Computed values

Ru substituting for Si at the (011) twin boundary in C54 TiSi2, substituting for Si 1.1 Å from the boundary plane, one solute atom per 1.13 nm², with a the shortest axis and c the longest by r2SCAN meta-GGA (remark: not checked against measurements) → solute segregation energy, referenced to a substitutional site in bulk TiSi₂ (negative values favour segregation) -0.61 eV